DFT results

Within r2SCAN+rVV10, 12.5% Ce-substituted polar orthorhombic ZrO2 (Pca21) with layer-by-layer dopant filling of adjacent cation planes normal to a (Zr28Ce4O64 simulation cell under stress-free conditions, homogeneous 180° switching through the Pbcm structure with oxygen crossing the metal-atom planes) (remark: this method missed its lab check; real films switch at far lower fields) is found to have a forward-switching intrinsic E_c, from the steepest gradient of the energy–polarization path of 12.4 MV/cm and a homogeneous-switching coercive field from the path's steepest slope, backward of 12.4 MV/cm. ZrSi (Cmcm) (0.2 at.% excess Zr) was studied in r2SCAN + transition-state theory with r2SCAN vibrations (remark: this method missed its lab check on diffusion in compounds; a lower path may exist), where its E_a(Zr, ∥ c, 300 °C) for net transport, non-tracer equals 2.56 eV, its log₁₀ of the c-axis Zr diffusivity for net mass transport (not the tracer diffusivity) in cm²/s at 100 °C equals -38.5, its log₁₀ of the c-axis Zr diffusivity for net mass transport (not the tracer diffusivity) in cm²/s at 300 °C equals -26.4, its log₁₀ of the c-axis Zr diffusivity for net mass transport (not the tracer diffusivity) in cm²/s at 400 °C equals -23.0, its D_0 of Zr for net transport (not tracer), ∥ c equals 0.0001 cm²/s and its activation volume for net-transport (non-tracer) diffusion of Zr along the c axis equals 0.31 atomic volumes. Within DFT-LDA, antiparallel bilayer HfS2 with AbC AcB stacking (ε_xx = ε_yy = -2%, atomic planes listed from the bottom, A/B/C for anions and a/b/c for cations) (remark: not checked against measurements) is found to have a spacing of the atomic planes bounding the van der Waals gap of 2.876 Å, an electrostatic potential step Δφ across the slab (vacuum above minus below) of 97.1 mV, an interlayer C-mode frequency (rigid-layer approximation) of 13.2 cm^-1, a rigid-layer LBM frequency of 33.4 cm^-1 and an avg. ESP at upper-layer atoms minus avg. ESP at lower-layer atoms of 80.3 mV. Tricarbonyl(trimethylenemethane)ruthenium adsorbed on a full inhibitor layer of benzenethiol (bound by PhSH → C6H5S* + ½ H2; 5.4 per nm²) on bare Cu(111) (1.48 nm² cell, gas at 10 Pa) was studied in transition-state theory on rev-vdW-DF2//r2SCAN+rVV10 (remark: not checked against measurements; with estimated vibrations), where its log10 θ_mol,eq (fractional, non-reactive) at 250 °C equals -10.9. Within r2SCAN meta-GGA, an O atom (bonded to 1 In, 1 Ga and 2 Zn; 2.99 Å from the defect) at interstitial H (charge -1; as H on metal; nearest metals Ga at 1.6 Å, Zn at 2.0 Å, Ga at 2.6 Å, Zn at 3.1 Å and In at 3.2 Å) in reduced-density amorphous InGaZnO4 (ρ = 5.53 g cm⁻³) (remark: not checked against measurements; a learned potential made the glass; usually not the lowest form at this charge; without the cell's charged background, about 0.2 eV higher per unit of positive charge; with the core hole its sign may differ) is found to have a ΔE_B(O 1s, initial state) with respect to the pristine-film O average of 0.28 eV and an O 1s binding energy shift in the initial-state approximation, relative to the same atom without the defect of 0.03 eV. Within RPBE + dilute-defect thermodynamics with r2SCAN vibrations, antisite Zr on the Si sublattice (Zr_{Si}) in tetragonal SiZr2 (I4/mcm) (remark: not checked against measurements) is found to have a log10 of the equilibrium defect site fraction (per lattice site) at 400 °C, on-stoichiometry of -21.4, a log10 of the equilibrium defect site fraction (per lattice site) at 400 °C, 0.2 at.% Si excess of -35.3 and a log10 of the equilibrium defect site fraction (per lattice site) at 400 °C, 0.2 at.% Zr excess of -2.7. the molybdenum film growth reaction MoO2F2(g) + 3 CH3CH(CH3)OH(g) → Mo(s) + 3 CH3C(CH3)O(g) + 2 H2O(g) + 2 HF(g) was studied in r2SCAN+rVV10//rev-vdW-DF2 (remark: this method missed its lab check, putting depositions too far uphill), where its electronic contribution to the reaction energy equals 2.80 eV, its Gibbs reaction energy at 200 °C, all gases at 1 bar each equals 0.31 eV, its Gibbs reaction energy at 300 °C, all gases at 1 bar each equals -0.16 eV and its Gibbs reaction energy at 400 °C, all gases at 1 bar each equals -0.63 eV. Within r2SCAN meta-GGA, interstitial H near the interface of pseudomorphic Si on Si0.75Ge0.25(001) (Δz = 1.3 Å into Si from interface 1, 2 Si bonded in the +1 state, 1 Si in the -1 state) (remark: one site in one model; the same calculation in HSE06 missed its lab check) is found to have an energy of the +1/-1 transition level relative to the valence-band edge of Si0.75Ge0.25 of 0.37 eV. PhSH adsorbed on 4H-SiC(0001), with one OH on each top Si atom (coverage 1.02 per nm², intact) was studied in ωB97M-V//r2SCAN+rVV10 (remark: not checked against measurements; an idealized termination), where its binding energy to the surface (negative if bound) equals -0.67 eV. An N atom (bonded to 2 C and Hf, and to W of the surface; one of 3 alike) of intact adsorbed HfCp(NMe2)3 on clean W(110) surface (surface concentration Γ = 0.88 nm⁻²) was studied in r2SCAN on r2SCAN+rVV10 geometries, where its ground-state q_Bader(N) equals -1.29 e, its Bader charge on N in the core-hole state, including the charge of the hole equals -1.23 e, its core-hole-induced increase in the adsorbate's Bader electron count (overestimates CT) equals 0.62 and its spread of initial-state N 1s binding-energy shifts over like sites (maximum minus minimum) equals 0.20 eV. Within PBEsol on rescaled r2SCAN geometries, a free-standing wire, 1.33 nm across and running along [111], of cubic AlRh (Pm-3m) (54-atom Al27Rh27 repeat unit, axial transport at 300 K) (remark: not checked against measurements) is found to have a G_ball of 5.73 G₀, a ballistic conductance normalised to cross-sectional area of 0.322 ×10¹⁵ S/m², a ballistic conductance per area normalized to the bulk value of 0.750 and a conductivity normalised by its bulk value at the same constant τ of 0.239. the reaction MoF6(g) + 7/2 SiH4(g) → MoSi2(s) + 3/2 SiF4(g) + 7 H2(g) was studied in ωB97M(2) with measured sublimation enthalpies and rev-vdW-DF2's formation energy of the solid (remark: the same calculation in ωB97M-V missed its lab check), where its heat of reaction at 298 K (ΔH) equals -10.00 eV. A C atom (in a molecule with no bond to the surface; bonded to 3 H and O) of intact adsorbed Hf(MeCp)2Me(OMe) on amorphous SiO2 with 4.1 OH groups/nm² (surface concentration Γ = 0.69 nm⁻²) was studied in PBEsol ΔSCF on r2SCAN+rVV10 geometries (remark: its lab check passed, but had no case like this; one small patch, and a learned potential made the glass; the surface is metastable, as it has a lower form), where its C 1s binding energy (referenced to the vacuum level of the adsorbate-free surface, calibrated to one measured line) equals 291.79 eV. the gas-phase dissociative electron attachment e⁻ + MnCp → Mn + Cp⁻ was studied in CCSD(T)//ωB97X-D3(BJ) (remark: not checked against measurements), where its thermochemical reaction threshold ΔE(0 K) equals 0.72 eV. Within DD-PBE0 on HSE06 geometries, substitutional Zn paired with substitutional Zn (Zn_{Si}–Zn_{Si}) in Si (charge -1, spin 1/2, about C2h symmetry, nucleus: Si with 4 Si at 2.36 Å, 3.84 Å from the atom with the most spin, mean of 4 alike) (remark: probably depends on the cell's size; the isotropic part lacks core polarization) is found to have a ²⁹Si isotropic hyperfine coupling constant of -3.39 MHz and an axial component b of the ²⁹Si hyperfine tensor (A∥ = a + 2b) of -1.70 MHz. an N vacancy near the interface of Al2O3 on GaN(0001) (4.1 Å into the GaN from interface 1, the Ga face, (0001), of GaN against Al2O3, at a site bonded to 4 Ga) was studied in HSE06 hybrid DFT (remark: one site in one model; a metastable level; this method missed its lab check), where its (+2/+1) charge transition level above the VBM of amorphous Al2O3 equals 0.84 eV and its CTL (+2/+1) depth below the a-Al2O3 CBM equals 4.60 eV. the Σ25 (710)[001] symmetric tilt grain boundary in fcc Al was studied in r2SCAN meta-GGA (remark: this method missed its lab check), where its γ_GB equals 0.623 J/m2 and its V_xs/A equals 0.34 Å. gas-phase bond cleavage in NiO(OH)⁻ yielding Ni(OH) + O⁻ was studied in ωB97M-V//ωB97X-D3(BJ) (remark: not checked against measurements), where its D(0 K) equals 5.00 eV. Within DFT (PBEsol), the band of the rock of CH3 bonded to N (mixed with the rock of CH3 bonded to C; the highest in wavenumber of 3 such; 3 modes per cell) at the reacting site after the step N-H* + Hf(NEtMe)4 → N-Hf(NEtMe)3* + HNEtMe on AlN(10-10) surface with each top-layer Al capped by one NH2 and each top-layer N by one H (0.9 nm² surface cell) (remark: not checked against measurements; the product may have lower forms) is found to have an infrared intensity I_⊥ (per cell, field perpendicular to the surface plane) of 12 km/mol. Ir_4/α-Al2O3(0001) (clean surface) (unreacted on the surface) was studied in rev-vdW-DF2 (remark: the same calculation in r2SCAN+rVV10 missed its lab check; the flat form isn't level), where its energy of the heaped or upright form less the flat-lying form equals 0.15 eV. Within HISS, interstitial O in amorphous In-Ga-Zn oxide (In:Ga:Zn = 1:2:1) (at a site where it rests at charge 0 as a peroxide ion, with O bonded to Ga at 1.89 Å, Zn at 2.09 Å, and O bonded to Zn at 2.03 Å, In at 2.16 Å) (remark: a learned potential made the glass; not checked against measurements, and a related check on crystals missed; a single hole may be bound too weakly; one site in one model; a lower form of another sort isn't counted) is found to have a correlation energy U including structural relaxation of -1.93 eV. a free-standing (001) film of 6 cation layers cut from anatase (I41/amd) TiO2 (in-plane lattice relaxed, with areas as cut, bare) was studied in one-shot HSE06 on r2SCAN+rVV10 orbitals and geometries (remark: not checked against measurements), where its surface formation energy (mean of both faces) equals 0.86 J/m2. orthorhombic Ir2Si (Pnma) was studied in rev-vdW-DF2, where its nearest-neighbour Ir-Ir distance equals 2.760 Å, its closest Ir-Si contact equals 2.413 Å and its nearest-neighbour Si-Si distance equals 3.339 Å. As in an interstitial position (As_{i}) in 2H-S2W was studied in HSE06 hybrid DFT (remark: a lower state may be missing; a charge may not be stable; this method missed its lab check), where its (2+/+) defect level above the top of the valence band equals 0.30 eV and its (2+/+) defect level below the bottom of the conduction band equals 1.29 eV.